According to HSE, CaYZn2Ga4 (space group Amm2) (remark: doubtful: it includes the strain energy of another functional's geometry) has a formation energy of -0.44 eV atom⁻¹. According to TM, orthorhombic strontium copper oxide (SrCu3O4) (space group Cmmm) (remark: doubtful: it includes the strain energy of another functional's geometry) has a formation energy of -1.15 eV atom⁻¹. At the r2SCAN+SOC level, tetragonal Sn4S3Se (space group I4/mmm) shows a formation energy of -0.39 eV atom⁻¹. According to r²SCAN, tetragonal MgSc2In intermetallic (space group P4/mmm) has a formation energy of -0.37 eV atom⁻¹. At the BLYP level, orthorhombic CoAu5 intermetallic (space group Cmmm) (remark: not the ground state; doubtful: it includes the strain energy of another functional's geometry) shows a formation energy of 0.19 eV atom⁻¹. According to PET-OMat-S (machine-learned potential), monoclinic manganese rhenium iron boride (MnRe2FeB4) (space group Pm) has a formation energy of -0.30 eV atom⁻¹. According to GGA-PBEsol, rhombohedral magnesium zirconium phosphide (MgZrP2) (space group R-3m) has a formation energy of -0.94 eV atom⁻¹. At the GGA-PBEsol level, BaPtAl2 (space group R3m) shows a formation energy of -0.69 eV atom⁻¹. At the optB88-vdW level, monoclinic lithium silver lanthanum oxide (LiAg2La3O6) (space group C2/m) (remark: doubtful: it includes the strain energy of another functional's geometry) shows a formation energy of -2.63 eV atom⁻¹. At the PET-MAD-S 1.6 (machine-learned potential) level, rhombohedral YLaSeS (space group R3m) shows a formation energy of -2.27 eV atom⁻¹. At the r2SCAN+SOC level, orthorhombic Bi2Se2Te (space group Immm) (remark: doubtful: it includes the strain energy of another functional's geometry) shows a formation energy of -0.19 eV atom⁻¹. In experiments on Bi2Se2Te (R-3m), the formation enthalpy is -128 kJ/mol. According to mBEEF, monoclinic Ga3SiCN3 (space group Pm) has a formation energy of -0.57 eV atom⁻¹.